First-principles data

With HSE06 on r2SCAN geometries, we obtain for an H atom (neighbours In at 1.68 Å (which has 3 O); nearest O at 2.36 and 2.58 Å) at an O vacancy holding one H (charge 0; as H on metal; the missing O was bonded to 2 In and 1 Zn; nearest metals In at 1.9 Å, In at 2.3 Å, Zn at 2.4 Å, In at 3.2 Å and Zn at 3.3 Å) in a-InGaZnO4 at a low density of 5.53 g/cm³ (remark: not checked against measurements; a learned potential made the glass; this form is never the stable one in HSE06) a one-third of the trace of the ¹H hyperfine tensor of 62 MHz, a weakest principal hyperfine coupling to the hydrogen-1 nucleus of 60.6 MHz, a ¹H A-tensor principal value (middle by absolute value) of 60.7 MHz and a principal ¹H hyperfine coupling constant of greatest magnitude of 64.9 MHz.
With r²SCAN, we obtain for fcc Rh(110) with a flat, clean surface (primitive surface cell) a surface interlayer relaxation Δd_12/d_0 (negative for contraction) of -9.9 %.
Calculations on Ti(N(CH3)2)4 → Ti(N(CH3)2)3 + N(CH3)2 (all species adsorbed, Al3Ti(110), Al termination) with RPBE//rev-vdW-DF2 (remark: the barrier may be too low, as DFT didn't follow the whole path) yield a transition-state energy referenced to the vapour-phase reactant of 1.11 eV.
Calculations on regular In-O bonding site near the all-amorphous interface of Al2O3 on InGaZnO4 (2.0 Å into the amorphous InGaZnO4 from interface 1, total charge 0, reaction: In-O + NH3 → In-NH2 + H-O) with r²SCAN (remark: one path at one site in one model; the bonds that change differ from those named; an end point may not be fully relaxed; more than one step, with one saddle converged; the path dips below its end; not checked against measurements) yield an energy of the transition state relative to the final state of 0.64 eV.